crystal; space group; system; functional; remark; result; lab value
Hf-Nb compound Hf₇Nb₂; P6̄m2; -; PBE; -; volume 21 Å³ per atom; -
palladium cobalt platinum germanide PdCo₂PtGe₂; P6̄m2; -; SCAN; -; "density of states within about 0.2 eV of the Fermi level 0.413 states/eV per atom; spin polarisation near the Fermi level -24.50 %; largest spin moment on one atom 1.709 μB"; -
beta-MgCl₂; -; -; PBEsol+D3; -; "elastic constant C33 30.91 GPa; elastic constant C44 7.82 GPa; Poisson's ratio (Hill average) 0.256"; -
zinc telluride ZnTe; -; +2.4% (001) biaxial strain; GW (G0W0@PBEsol); -; calculated smallest direct gap 1.660 eV; unstrained ZnTe (cubic, F-43m): band gap 2.26 eV (300 K)
Ga₇InTe₃Se₅; P3m1; under +3.38% shear between [112̄0] and [0001]; PBE+D3(BJ); -; "energy relative to the unstrained cell 0.877 meV/atom; shear stress 0.297 GPa"; -
Sn3SiO8; Cmmm; Pmmm order with 50% unlike pairs; WC; doubtful: it includes the strain energy of another functional's geometry; energy relative to the Immm order -15.64 meV/atom; -
potassium yttrium mercury chloride KYHg₂Cl₈; Cm; -; PBEsol; -; mean electron mass 0.86 electron masses; -
strontium copper oxide Sr₂CuO₄; I4/mmm; ε_[001] = +3%, uniaxial; vdW-DF; -; volume 14 Å³ per atom; -